Calculated properties

Crystal & Symmetry & System & Functional & Remark & Result \\
\hline
Pt2Al3 & P-3m1 & interstitial O next to a vacancy of Al, vacancy on the 2d Al site & DFT-PBEsol & not checked against measurements; a lower pair with a displaced host atom isn't counted; only metastable, as the same atoms are lower as a pair & ΔEf relative to the most stable O site (Pt-rich limit set by E_f = 0 for a native defect) 1.21 eV; ΔEf relative to the most stable O site (Al-rich limit set by E_f = 0 for a native defect) 4.35 eV; defect formation energy relative to the lowest-energy O site, with chemical potentials halfway between their extremes 2.47 eV \\
amorphous indium gallium zinc oxide with an atomic ratio of In:Ga:Zn = 1:1:4 & - & Zn atom (bonded to 3 O and 1 H; to 4 O without the defect; 1.57 Å from the defect) at an O vacancy holding one H (charge -1; as H on metal; the missing O was bonded to 1 In and 2 Zn; nearest metals Zn at 1.6 Å, Zn at 1.8 Å, In at 1.8 Å, Zn at 2.8 Å and In at 2.9 Å) & DFT (r2SCAN) & not checked against measurements; a learned potential made the glass; metals trap two of the electrons, and in HSE06 such forms are almost never as stable as charge +1; without the cell's charged background, about 0.2 eV higher per unit of positive charge; with the core hole its sign may differ & initial-state Zn 1s core-level binding energy shift relative to the Zn average in the defect-free film 1.01 eV; initial-state chemical shift of the Zn 1s XPS binding energy from the same atom's defect-free value 1.12 eV \\
Q³ α-cristobalite SiO2(101) surface (4.9 SiOH nm⁻²) & - & band of the O-H stretch of weakly hydrogen-bonded OH bonded to Si (the higher in wavenumber of 2 such; 2 modes per cell) at the reacting site before the step O-H* + HfCp(NMe2)3 → O-Hf(NMe2)3* + CpH, 1.6 nm² surface cell & DFT-PBEsol & not checked against measurements; rough, from few k-points & total in-plane IR intensity per cell (both components added) 790 km/mol \\
OsAl & Pm-3m & free-standing 1.82 nm thick (111) film, 21 atomic layers, both faces Al-terminated, 300 K, current along [10-1], by projection on atomic spheres & DFT (r2SCAN) & - & proportion of the total ballistic conductance G_bal in atomic plane 1 from the top (a plane of aluminum) 1.3 %; proportion of the total ballistic conductance G_bal in atomic plane 2 from the top (a plane of osmium) 10.7 %; proportion of the total ballistic conductance G_bal in atomic plane 3 from the top (a plane of aluminum) 0.4 %; proportion of the total ballistic conductance G_bal in atomic plane 4 from the top (a plane of osmium) 9.3 %; proportion of the total ballistic conductance G_bal in atomic plane 5 from the top (a plane of aluminum) 0.3 %; proportion of the total ballistic conductance G_bal in atomic plane 6 from the top (a plane of osmium) 9.6 % \\